Simulation summary

At the transition-state theory on HSE06-D3(BJ)//r2SCAN+rVV10 with a ωB97M-V cluster correction level, the etch step (*N)2(*NH)Si(OCH3) + HF(g) → (*N)2SiF(OCH3)···*NH2 (HF adding across the Si-N back bond (to *NH)) on NH2/NH-terminated β-Si3N4(0001) (6.0 NH2/nm², 6.0 NH/nm²) (1.50 nm² surface cell) (remark: r2SCAN+rVV10 missed its lab check on barriers) shows a log10 of the rate constant in s⁻¹ for passage from the adsorbed state through the TS at 25 °C of -14.5, a log10 of the rate constant in s⁻¹ for passage from the adsorbed state through the TS at 250 °C of -2.9 and a log10 of the rate constant in s⁻¹ for passage from the adsorbed state through the TS at 600 °C of 3.2.
At the transition-state theory on ωB97M-V//r2SCAN+rVV10 level, the reaction O-H* + InMe3 → O-InMe2* + CH4 (first ligand exchange) on GaAs(110), with one OH on each top Ga and one H on each top As (1.35 nm² cell) (remark: r2SCAN+rVV10 missed its lab check on barriers) shows a common logarithm of the rate constant in s⁻¹ for the adsorbed reactant to cross the barrier at 300 °C of 6.0 and a common logarithm of the rate constant in s⁻¹ for the adsorbed reactant to cross the barrier at 400 °C of 7.1.
At the transition-state theory on HSE06-D3(BJ)//r2SCAN+rVV10 level, the reaction O-H* + ZrBr4 → O-ZrBr3* + HBr (first ligand exchange) on hydroxylated m-HfO2(-111) with 2.3 terminal and 2.3 bridging OH per nm² (1.31 nm² supercell) (remark: r2SCAN+rVV10 missed its lab check on barriers; a barrierless path may exist; a higher saddle may lie on the way; a lower path may exist; other bonds change too; the products lie above the transition state) shows a lg(k/s⁻¹) for passage over the barrier from the adsorbed state at 100 °C of -5.0, a lg(k/s⁻¹) for passage over the barrier from the adsorbed state at 200 °C of -1.1, a lg(k/s⁻¹) for passage over the barrier from the adsorbed state at 300 °C of 1.5 and a lg(k/s⁻¹) for passage over the barrier from the adsorbed state at 400 °C of 3.3.
At the transition-state theory on rev-vdW-DF2//r2SCAN+rVV10 level, the etch step *OH + *OH → *O + H2O(g) (H2O forming from OH and a neighbouring OH; once the site has reacted with 2 HBr) on pristine wurtzite ZnO(10-10) (1.34 nm² surface cell) (remark: not checked against measurements; the initial surface may have a lower form; the products lie above the transition state) shows a log10 of the barrier-crossing rate constant in s⁻¹ at 25 °C of -16.4, a log10 of the barrier-crossing rate constant in s⁻¹ at 250 °C of -3.5 and a log10 of the barrier-crossing rate constant in s⁻¹ at 600 °C of 3.3.
According to transition-state theory on ωB97M-V//r2SCAN+rVV10, the reaction SiH2Cl* + H* → SiH2* + HCl(g) (elimination from an adsorbed fragment; the group's Cl leaves with the other site's H, and its Si atom bonds to that site) at an atom of a step's edge and a top atom bonded to it (Si-SiH2Cl and C-H) on stepped 4H-SiC(000-1) surface with bilayer steps, H-terminated except at the reaction site (2.62 nm² surface cell) (remark: not checked against measurements; the products lie above the transition state) has a log10(k/s⁻¹) at 1100 °C of 2.0, a log10(k/s⁻¹) at 1350 °C of 3.7 and a log10(k/s⁻¹) at 1600 °C of 4.9.
At the transition-state theory on HSE06-D3(BJ)//r2SCAN+rVV10 level, the reaction O-SnMe(NMe2)2* + H2O → O-SnMe(NMe2)(OH)* + HNMe2 (co-reactant's ligand exchange; following O-H* + SnMe(NMe2)3 → O-SnMe(NMe2)2* + HNMe2; the grafted Sn is bonded to one O and one OH of the surface) on hydroxylated β-Ga2O3(010), with 5.8 terminal OH and 5.8 bridging OH per nm² (1.37 nm² cell) (remark: r2SCAN+rVV10 missed its lab check on barriers; a higher saddle may lie on the way; the barrier may be largely the molecule's release from another site) shows a common logarithm of the rate constant in s⁻¹ for the adsorbed reactant to cross the barrier at 300 °C of 6.2 and a common logarithm of the rate constant in s⁻¹ for the adsorbed reactant to cross the barrier at 400 °C of 7.1.
According to transition-state theory on ωB97M-V//r2SCAN+rVV10, the reaction O-H* + AlMe3 → O-AlMe2* + CH4 (first ligand exchange) on GaN(0001) with every top Ga atom capped, three in four by OH and one in four by H2O (1.05 nm² surface cell) (remark: r2SCAN+rVV10 missed its lab check on barriers; other bonds change too; the polar slab has an unscreened field) has a common logarithm of the rate constant in s⁻¹ for the adsorbed reactant to cross the barrier at 100 °C of 7.8, a common logarithm of the rate constant in s⁻¹ for the adsorbed reactant to cross the barrier at 200 °C of 8.9, a common logarithm of the rate constant in s⁻¹ for the adsorbed reactant to cross the barrier at 300 °C of 9.7 and a common logarithm of the rate constant in s⁻¹ for the adsorbed reactant to cross the barrier at 400 °C of 10.2.
According to transition-state theory on r2SCAN+rVV10, the reaction F* + H* → HF(g) (recombinative desorption) at two neighbouring top atoms (Ge-F and Ge-H) on otherwise H-covered Si(111) (1.15 nm² cell) (remark: this method missed its lab check on barriers; a state with two lone dangling bonds may have a lower, spin-polarized form; the products lie above the transition state) has a log10(k/s⁻¹) at 400 °C of -0.3, a log10(k/s⁻¹) at 600 °C of 2.8, a log10(k/s⁻¹) at 800 °C of 4.7 and a log10(k/s⁻¹) at 1000 °C of 6.1.
According to transition-state theory on r2SCAN+rVV10, the etch step *WOF + *F → WOF2(g) (the W is an adatom, and takes F from the terrace) on W(110) with 0.9 F per nm² on its terrace (1.13 nm² cell) (remark: not checked against measurements; a higher saddle may lie on the way; the products lie above the transition state) has a log10(k/s⁻¹) for barrier crossing at 25 °C of 3.1, a log10(k/s⁻¹) for barrier crossing at 250 °C of 7.3 and a log10(k/s⁻¹) for barrier crossing at 600 °C of 9.5.
According to transition-state theory on RPBE//r2SCAN+rVV10, the reaction O-SiH2(NEt2)* + H2O → O-SiH(NEt2)(OH)* + H2 (co-reactant's ligand exchange; following O-H* + SiH2(NEt2)2 → O-SiH2(NEt2)* + HNEt2; the grafted Si is bonded to one O of the surface) on (101) surface of α-cristobalite SiO2 with 4.9 Q³ silanols per nm² (1.63 nm² supercell) (remark: r2SCAN+rVV10 missed its lab check on barriers; a higher saddle may lie on the way) has a lg(k/s⁻¹) for passage over the barrier from the adsorbed state at 300 °C of -1.9 and a lg(k/s⁻¹) for passage over the barrier from the adsorbed state at 400 °C of 0.1.
At the transition-state theory on r2SCAN+rVV10 level, the reaction AlMe2Cl → AlMeCl* + Me* (dissociative adsorption) on bare TiN(100) (1.16 nm² cell) (remark: this method missed its lab check on barriers; its electronic state is in doubt) shows a common logarithm of the rate constant in s⁻¹ for the adsorbed reactant to cross the barrier at 100 °C of -12.2, a common logarithm of the rate constant in s⁻¹ for the adsorbed reactant to cross the barrier at 200 °C of -6.9, a common logarithm of the rate constant in s⁻¹ for the adsorbed reactant to cross the barrier at 300 °C of -3.4 and a common logarithm of the rate constant in s⁻¹ for the adsorbed reactant to cross the barrier at 400 °C of -0.9.
At the transition-state theory on r2SCAN+rVV10 level, the reaction H2O(g) → OH* + H* (dissociative adsorption) at facing atoms of two dimer rows (bare Si and bare Si) on bare Si(001) slab with 2×1 surface periodicity (2.36 nm² supercell) (remark: this method missed its lab check on barriers; a state with two lone dangling bonds may have a lower, spin-polarized form) shows a lg(k/s⁻¹) for passage over the barrier from the adsorbed state at 800 °C of 9.7 and a lg(k/s⁻¹) for passage over the barrier from the adsorbed state at 1000 °C of 10.2.